crystal & symmetry & case & functional & result \\
\hline
orthorhombic Cl5Cs3Cu & No. 72 & - & r2SCAN+rVV10 & site moments (Cu) 0.60 μB \\
orthorhombic RuSbSc & No. 62 & recoil-free γ-ray resonance absorption by ruthenium-99 & r2SCAN & isomer shift against Ru metal (Ru) -0.53 mm/s; quadrupole coupling (Ru) -0.54 mm/s; field gradient Vzz (Ru) -6.98 ×10²¹ V/m²; field gradient's asymmetry (Ru) 0.89 \\